We ran GGA-PBEsol on tetragonal B4 C4 Hf1 Sr1 [P4/m, #83] and found that its V/N is 10 Å3/atom.

We ran GLLB-SC on rock-salt lithium chloride [Fm3̄m, #225] (under an applied pressure of 4.5 GPa) and found that its CBM effective mass is 0.46 m_e.